formula, space group, functional, result, measured
chalcopyrite MgSiAs2, I-42d, DFT-PBEsol, stiffness matrix element C44 40.95 GPa; highest zone-center phonon frequency of the computed cell 389.2 cm⁻¹; isotropic Poisson ratio (VRH) 0.311; polycrystalline longitudinal elastic wave velocity vl 5.239 km/s; S-wave velocity of the polycrystalline material 2.742 km/s; Debye temperature ΘD from the average sound velocity 319.4 K, -
W₂InKO₈, P3̄m1, PET-OMat-S (machine-learned potential), stiffness matrix element C44 13.02 GPa; isotropic Poisson ratio (VRH) 0.261; polycrystalline longitudinal elastic wave velocity vl 3.369 km/s; S-wave velocity of the polycrystalline material 1.915 km/s; Debye temperature ΘD from the average sound velocity 237.3 K, -
4H-SiC, P6₃mc, PET-OMAD-S (machine-learned potential), "stiffness matrix element C44 148.3 GPa; isotropic Poisson ratio (VRH) 0.175; theoretical Vickers hardness (Hv, empirical model) 26.71 GPa; polycrystalline longitudinal elastic wave velocity vl 11.81 km/s; S-wave velocity of the polycrystalline material 7.416 km/s; Debye temperature ΘD from the average sound velocity 1115 K", "C44 169 GPa (hexagonal (4H, 6H), single crystal, one value given for both 4H and 6H), Poisson's ratio 0.14 (4H), Knoop hardness 23.98 GPa (4-layer polytype, ceramic, 300 g load, mixed 4H/6H, powder with 1.69 wt% O), longitudinal speed of sound 13.5 km/s (4H), Debye temperature 1297 K (4H); SiC (phase not stated): transverse speed of sound 7.2 km/s (ceramic, armour-grade tile, density 3.155 g/cm3, ultrasonic)"
Ga₃InTe₂Se₂, R3m, rVV10, stiffness matrix element C44 10.50 GPa; isotropic Poisson ratio (VRH) 0.265, -